AlN(0001) with a 3:4 ratio of adsorbed F to top-layer Al, surface Al atom (bonded to 3 N, and to O of the adsorbate; 1.7 Å below the adsorbate-free surface's top heavy atom) beside intact adsorbed EtOH, areal coverage of 1.00 per square nanometer
functional: r2SCAN+rVV10
remark: the slab has an unscreened polarization field; a bond of the surface opens
minimum Al–N bond length: 1.89 angstrom
max. Al-N bond distance: 1.90 angstrom
d(Al–O_ads): 1.84 angstrom